Relaxed structures from a DFT study of Cl on O's site next to N on O's site in Cu2O (Pn-3m)

They can include metastable forms, forms that only their symmetry keeps from distorting, and reference structures, such as a clean host or a free molecule. Many lattices were held, and may come from another functional. Learned potentials proposed many of the starting structures, and made any amorphous part.

A supercell with the defect (1 Cl, 48 Cu, 1 N and 22 O atoms), relaxed in r2SCAN:
72
Lattice="8.494 -4.247 -4.247 -8.494 -4.247 -4.247 4.247 4.247 -8.494" pbc="T T T"
Cu 0.043 -2.183 -14.829
O -1.076 -1.116 -13.837
O 3.304 -1.164 -13.728
Cl 3.55 -4.877 -13.367
Cu 0.031 -4.261 -12.747
Cu 4.305 -0.017 -12.686
Cu 2.101 -2.054 -12.649
Cu 6.393 -1.849 -12.587
O 1.009 -3.154 -11.649
O 9.66 1.018 -11.593
O 5.329 1.099 -11.629
O 5.425 -3.032 -11.522
Cu -2.048 -0.076 -10.95
Cu 8.496 -2.18 -10.666
Cu 10.458 -0.483 -10.737
Cu 2.096 -4.167 -10.556
Cu -0.184 -2.143 -10.631
Cu 4.204 -2.084 -10.56
Cu 2.068 0 -10.614
Cu 6.417 0.034 -10.582
Cu 4.235 2.131 -10.576
Cu 6.396 -4.097 -10.34
O 3.293 -5.262 -9.677
O -1.104 -5.379 -9.631
N -1.306 -1.126 -9.614
O 7.479 -1.089 -9.564
O 3.121 -1.04 -9.509
O 3.135 3.157 -9.513
Cu 0.013 -0.208 -8.693
Cu 2.185 -6.308 -8.648
Cu -2.047 -2.468 -8.572
Cu -0.046 -4.313 -8.538
Cu 4.284 -4.219 -8.527
Cu 2.052 -2.146 -8.486
Cu 6.405 -2.11 -8.453
Cu -2.459 -0.056 -8.539
Cu 4.202 0.017 -8.466
Cu 2.077 2.077 -8.463
Cu 6.308 2.124 -8.495
O 1.096 -7.355 -7.609
O 0.945 0.941 -7.554
O -3.145 -3.383 -7.362
O 0.983 -3.224 -7.439
O 5.306 -3.163 -7.405
O 5.217 1.104 -7.396
Cu 0.112 -6.301 -6.457
Cu 3.819 2.019 -6.478
Cu 4.236 -6.309 -6.383
Cu -6.306 -4.245 -6.427
Cu 2.114 -4.208 -6.376
Cu 4.222 -2.1 -6.371
Cu 8.529 -2.116 -6.437
Cu 2.076 0.03 -6.421
Cu 6.296 -0.011 -6.38
Cu -2.054 -4.401 -6.297
Cu 6.343 -4.246 -6.335
Cu -4.135 -2.236 -6.31
Cu -0.022 -2.157 -6.319
O 3.228 -5.202 -5.303
O 3.132 -1.026 -5.345
O -1.009 -1.061 -5.208
Cu 1.964 1.999 -4.725
Cu -4.263 -4.268 -4.279
Cu 8.479 -4.225 -4.3
Cu 4.306 -4.166 -4.229
Cu 6.416 -2.199 -4.244
Cu -2.116 -2.123 -4.198
Cu 2.107 -2.09 -4.238
Cu 4.233 -0.072 -4.227
Cu 0.072 0.007 -4.17
O -3.233 -3.175 -3.188
O 1.177 1.131 -3.224

A supercell with the defect (1 Cl, 48 Cu, 1 N and 22 O atoms), relaxed in HSE06:
72
Lattice="8.494 -4.247 -4.247 -8.494 -4.247 -4.247 4.247 4.247 -8.494" pbc="T T T"
Cu 2.109 -4.165 -14.892
O 3.274 -1.154 -13.783
O -1.05 -1.113 -13.82
Cl 3.462 -4.969 -13.455
Cu 0 -0.03 -12.767
Cu 0.035 -4.214 -12.702
Cu 2.123 -2.089 -12.696
Cu 4.264 -0.029 -12.709
Cu 6.343 -1.877 -12.585
O 1.054 -3.134 -11.624
O 5.301 1.057 -11.638
O 5.356 -3.059 -11.546
Cu -2.023 -0.085 -10.912
Cu 2.122 -4.208 -10.579
Cu -4.075 -2.089 -10.576
Cu -0.097 -2.099 -10.587
Cu 4.183 -2.086 -10.575
Cu 8.528 -2.117 -10.606
Cu 2.055 0.006 -10.619
Cu 6.399 0.016 -10.577
Cu 4.214 2.105 -10.592
Cu 6.342 -4.099 -10.365
O -1.051 -5.333 -9.601
O 3.274 -5.296 -9.646
N -1.204 -1.074 -9.56
O 3.09 -1.055 -9.542
O 7.498 -1.041 -9.528
O 3.138 3.173 -9.548
Cu 2.178 -6.339 -8.608
Cu -2.025 -2.424 -8.572
Cu 0.042 -0.088 -8.575
Cu 0 -4.281 -8.518
Cu 4.265 -4.224 -8.519
Cu 2.054 -2.133 -8.482
Cu 6.399 -2.091 -8.472
Cu -2.445 -0.051 -8.539
Cu 4.191 -0.026 -8.514
Cu 2.097 2.119 -8.475
Cu 6.365 2.072 -8.527
Cu -6.387 -2.157 -8.404
O 1.095 -7.405 -7.585
O 5.285 1.004 -7.484
O -3.155 -3.348 -7.403
O 1.009 -3.204 -7.424
O 5.301 -3.154 -7.432
O 1.038 1.042 -7.447
Cu 0.078 -6.369 -6.451
Cu 4.2 -6.364 -6.385
Cu 2.1 -4.231 -6.387
Cu 6.336 -4.245 -6.37
Cu -4.169 -2.213 -6.366
Cu 8.492 -2.163 -6.389
Cu -0.047 -2.148 -6.358
Cu 4.214 -2.108 -6.385
Cu 2.096 0.011 -6.372
Cu 6.365 -0.04 -6.417
Cu -2.07 -4.366 -6.335
O 3.158 -5.28 -5.335
O -1.09 -1.099 -5.274
O 3.135 -1.065 -5.319
Cu 4.224 -4.224 -4.307
Cu 6.375 -2.136 -4.305
Cu -2.148 -2.148 -4.224
Cu 2.088 -2.131 -4.239
Cu -0.024 -0.069 -4.218
Cu 4.23 -0.068 -4.242
O 5.283 -3.172 -3.261
O -3.239 -3.183 -3.194
O 1.034 0.977 -3.167
Cu 4.246 -2.147 -2.156
Cu 2.128 -0.064 -2.13
Cu -0.014 0.003 -0.057

A supercell with the defect (1 Cl, 48 Cu, 1 N and 22 O atoms), relaxed in PBEsol:
72
Lattice="8.494 -4.247 -4.247 -8.494 -4.247 -4.247 4.247 4.247 -8.494" pbc="T T T"
O -1.089 -1.121 -13.855
O 3.288 -1.172 -13.748
Cl 3.564 -4.916 -13.404
Cu 0.041 -4.243 -12.731
Cu 4.294 -0.033 -12.703
Cu 2.091 -2.044 -12.649
Cu 6.412 -1.85 -12.578
O 1.015 -3.138 -11.627
O 9.649 1.014 -11.606
O 5.318 1.081 -11.645
O 5.436 -3.026 -11.515
Cu -2.035 -0.079 -10.952
Cu 8.493 -2.166 -10.653
Cu 10.462 -0.463 -10.732
Cu -0.194 -2.131 -10.62
Cu 4.217 -2.071 -10.561
Cu 2.069 0.003 -10.618
Cu 6.416 0.036 -10.588
Cu 4.233 2.12 -10.588
Cu 8.522 2.06 -10.602
Cu 2.089 -4.16 -10.531
Cu 6.411 -4.09 -10.339
O 3.288 -5.259 -9.661
O -1.09 -5.367 -9.609
N -1.302 -1.109 -9.595
O 7.485 -1.064 -9.551
O 3.129 -1.029 -9.516
O 3.139 3.148 -9.524
Cu 0.011 -0.189 -8.674
Cu 2.178 -6.314 -8.642
Cu -2.037 -2.464 -8.567
Cu -0.03 -4.299 -8.521
Cu 4.294 -4.216 -8.521
Cu 2.07 -2.132 -8.485
Cu 6.415 -2.1 -8.452
Cu -2.478 -0.053 -8.541
Cu 4.204 0.026 -8.463
Cu 2.078 2.075 -8.465
Cu 6.31 2.12 -8.5
O 1.093 -7.369 -7.608
O 0.949 0.952 -7.535
O -3.156 -3.368 -7.362
O 1.005 -3.207 -7.433
O 5.318 -3.158 -7.406
O 5.236 1.096 -7.392
Cu 0.1 -6.299 -6.481
Cu 3.813 1.99 -6.494
Cu 4.238 -6.323 -6.392
Cu 2.119 -4.209 -6.373
Cu 4.232 -2.103 -6.367
Cu 8.521 -2.114 -6.428
Cu 2.078 0.024 -6.411
Cu 6.31 -0.013 -6.37
Cu -2.069 -4.401 -6.308
Cu 6.35 -4.246 -6.337
Cu -4.147 -2.24 -6.292
Cu -0.009 -2.151 -6.317
O 3.231 -5.217 -5.314
O 3.138 -1.038 -5.34
O -1.017 -1.074 -5.211
Cu 1.968 2.002 -4.703
Cu -4.277 -4.279 -4.292
Cu 8.483 -4.233 -4.314
Cu 4.305 -4.184 -4.237
Cu 6.415 -2.197 -4.244
Cu -2.127 -2.132 -4.202
Cu 2.105 -2.099 -4.24
Cu 4.234 -0.073 -4.227
Cu 0.058 0.005 -4.18
O -3.242 -3.192 -3.2
O 1.154 1.128 -3.227
Cu 2.167 -0.005 -2.191

A supercell with the defect (1 Cl, 48 Cu, 1 N and 22 O atoms), relaxed in RPBE:
72
Lattice="8.494 -4.247 -4.247 -8.494 -4.247 -4.247 4.247 4.247 -8.494" pbc="T T T"
Cu 0.077 -2.205 -14.845
O -1.066 -1.185 -13.829
O 3.375 -1.263 -13.682
Cl 3.506 -4.816 -13.301
Cu 0.015 -0.063 -12.802
Cu 4.298 -0.007 -12.685
Cu 2.077 -2.066 -12.633
Cu 6.362 -1.884 -12.588
O 0.955 -3.176 -11.665
O 9.75 1.046 -11.596
O 5.336 -3.058 -11.549
Cu -2.035 -0.065 -11.001
Cu 0.076 -6.357 -10.693
Cu -0.244 -2.167 -10.654
Cu 8.413 -2.212 -10.701
Cu 10.393 -0.513 -10.717
Cu 2.076 -4.145 -10.554
Cu 4.151 -2.078 -10.565
Cu 2.054 0.017 -10.639
Cu 6.367 0.06 -10.589
Cu 4.224 2.152 -10.561
Cu 6.36 -4.098 -10.372
O 3.376 -5.194 -9.752
O -1.069 -5.343 -9.676
N -1.4 -1.168 -9.653
O 7.411 -1.103 -9.59
O 3.088 -1.017 -9.5
O 3.139 3.14 -9.44
Cu 2.276 -6.246 -8.707
Cu -0.076 -0.255 -8.739
Cu 0.033 -8.457 -8.552
Cu 0.012 -4.316 -8.553
Cu -2.038 -2.515 -8.553
Cu -2.6 -0.107 -8.594
Cu -2.018 -6.418 -8.519
Cu -4.218 -4.314 -8.452
Cu 4.298 -4.198 -8.494
Cu 2.05 -2.154 -8.469
Cu 4.18 0.036 -8.451
Cu 8.499 -0.049 -8.537
Cu 2.023 2.042 -8.455
Cu 6.269 2.093 -8.496
Cu 6.364 -2.101 -8.429
O 1.173 -7.299 -7.682
O 0.848 0.893 -7.598
O 1.006 -3.244 -7.399
O -3.077 -3.444 -7.295
O 5.314 -3.168 -7.338
O 5.158 1.142 -7.349
Cu 0.193 -6.321 -6.46
Cu 4.239 -6.314 -6.385
Cu -6.265 -4.279 -6.411
Cu 2.02 0.035 -6.447
Cu 6.267 -0.006 -6.397
Cu 3.777 2.067 -6.42
Cu 6.388 -4.255 -6.3
Cu 2.164 -4.218 -6.342
Cu -4.054 -2.221 -6.314
Cu -0.011 -2.145 -6.308
Cu 4.221 -2.076 -6.335
Cu -1.971 -4.466 -6.242
O 3.135 -0.953 -5.351
O 3.262 -5.222 -5.248
O -0.986 -1.005 -5.216
Cu 1.896 2.018 -4.755
Cu 4.342 -4.136 -4.206
Cu -2.081 -2.099 -4.21
Cu 2.14 -2.061 -4.25
Cu 0.095 0.037 -4.131
O -3.235 -3.159 -3.234
O 1.068 -3.098 -3.162
O 1.256 1.139 -3.194
